Computed values

At the AMSET without the carriers' screening of phonons (r²SCAN's bands fitted to HSE06's, with spin-orbit coupling) level, monoclinic ordered MgSnAs1.5P0.5 (C2, monoclinic) shows an n-type PF_max at 600 K (AMSET, best axis) of 8.6 μW/(cm K²), an electrical conductivity σ calculated with AMSET for 10¹⁹ cm⁻³ electron doping at 600 K of 405 S/cm and an AMSET carrier mobility at an n-type doping level of 10¹⁹ cm⁻³ and T = 600 K of 253 cm²/(V s). According to AMSET without the carriers' screening of phonons (r²SCAN's bands fitted to HSE06's, with spin-orbit coupling), monoclinic Cu2HgSiTeS3 (Cm, monoclinic) has an n-type PF_max at 600 K (AMSET, best axis) of 10.8 μW/(cm K²), an electrical conductivity σ calculated with AMSET for 10¹⁹ cm⁻³ electron doping at 600 K of 89 S/cm and an AMSET carrier mobility at an n-type doping level of 10¹⁹ cm⁻³ and T = 600 K of 56 cm²/(V s). According to AMSET without the carriers' screening of phonons (r²SCAN's bands fitted to HSE06's, with spin-orbit coupling), orthorhombic CuHg2AlTe4 (Pmn21, orthorhombic) has an n-type PF_max at 600 K (AMSET, best axis) of 6.2 μW/(cm K²), an electrical conductivity σ calculated with AMSET for 10¹⁹ cm⁻³ electron doping at 600 K of 370 S/cm and an AMSET carrier mobility at an n-type doping level of 10¹⁹ cm⁻³ and T = 600 K of 231 cm²/(V s).